First-principles data

Fe_Ga + H near the interface of amorphous SiO₂ on amorphous InGaZnO₄, 2.6 Å deep in a-InGaZnO₄, measured from interface 1 | DFT (r2SCAN) (remark: one site in one model; a metastable level in HSE06; the glass itself may hold the carrier; includes a wider rearrangement of the stack; not checked against measurements) | (+3/+2) charge transition level above the VBM of amorphous InGaZnO₄ 0.25 eV | (+2/+1) charge transition level above the VBM of amorphous InGaZnO₄ 0.23 eV